Ge:Ga (Fd-3m, [Ga] = 6.8×10²⁰ cm⁻³, 1.56% of Ge sites), periodic arrangement of neutral dopant atoms, undoped bulk r2SCAN cell dimensions, without spin-orbit coupling, E_CBM evaluated at L
functional: HSE06 on r²SCAN geometries
remark: not checked against measurements
position of the Γ conduction-band minimum relative to Ec before doping: -0.043 eV
Gamma-valley energy shift with respect to the CB edge due to doping: 0.020 eV
height of the valley at 0.81 of the Γ-to-X distance above the bottom of the conduction band in the pure host: 0.323 eV
change from undoped to doped in the band-edge-referenced energy of the conduction valley 0.81 of the way from the zone centre to X: -0.010 eV

non-crystalline Ga-Zn oxide of metal composition Ga:Zn = 1:1, Zn atom (bonded to 5 O; to 4 O without the defect; 2.50 Å from the defect) at interstitial H (charge -1; as a hydroxyl; nearest metals Ga at 2.3 Å, Zn at 2.5 Å, Zn at 2.8 Å, Zn at 2.9 Å and Zn at 3.0 Å)
functional: r2SCAN meta-GGA
remark: such values missed their lab check; a learned potential made the glass; metals trap two of the electrons, and in HSE06 such forms are almost never as stable as charge +1; includes a lasting rearrangement of the glass
C_Q (e²qQ/h) of ⁶⁷Zn: -10.9 MHz
asymmetry ηQ of the quadrupole coupling tensor: 0.82

gaseous BH3
functional: PBE0-D3(BJ)
R(B-H): 1.19 Å

alpha-As2Te3 (C2/m), Hf on As's site, on the 4i site with 6 Te neighbours at a mean 2.87 Å
functional: r²SCAN+rVV10 with HSE06 band edges
remark: this method missed its lab check
most positive thermodynamically stable charge state: 1 e
q_min (lowest stable charge state): 0.00 e

the gas-phase dissociative electron attachment e⁻ + AlH3(OH2) → AlH2(OH2) + H⁻
functional: r²SCAN-D4//ωB97X-D3(BJ)
remark: not checked against measurements
0 K thermochemical limit for the reaction: 2.87 eV

model native oxide of W: a-WO3, 4.1 OH nm⁻², H2 adsorbed, surface cell area 1.46 nm², p = 10 Pa
functional: transition-state theory on ωB97M-V//r²SCAN+rVV10
remark: not checked against measurements; one patch of a glass that a learned potential made
common logarithm of the fraction of sites occupied by the intact molecule at equilibrium at 250 °C, disregarding reactions: -8.0

CHCHCHCHCHCH2CHC adsorbed on Al-terminated θ-CuAl2(001)
functional: RPBE//rev-vdW-DF2
remark: the same calculation in rev-vdW-DF2 missed its lab check
formation energy (reference species: CH4(g), H2(g)): 10.46 eV

gas-phase dissociative electron attachment e⁻ + GeMe3(dmae) → GeMe2(dmae) + CH3⁻, dmae: 2-dimethylaminoethoxo
functional: PBE0-D3(BJ)//ωB97X-D3(BJ)
remark: not checked against measurements
0 K thermochemical limit for the reaction: 3.28 eV